Simulation summary

cubic scandium oxide, pair made of F incorporated on the O sublattice and F incorporated on the O sublattice, charge state 0 / r²SCAN (remark: such values missed their lab check, which had only other elements) / initial-state Sc 2p binding-energy shift from the perfect crystal (one atom 1.5 Å from the defect's centre) -0.09 eV / initial-state Sc 2p binding-energy shift from the perfect crystal (one atom 2.5 Å from the defect's centre) 0.29 eV / initial-state Sc 2p binding-energy shift from the perfect crystal (one atom 2.6 Å from the defect's centre) -0.28 eV / initial-state Sc 2p binding-energy shift from the perfect crystal (one atom 3.0 Å from the defect's centre) 0.27 eV / initial-state Sc 2p binding-energy shift from the perfect crystal (one atom 3.1 Å from the defect's centre) -0.29 eV / initial-state Sc 2p binding-energy shift from the perfect crystal (one atom 3.7 Å from the defect's centre) 0.08 eV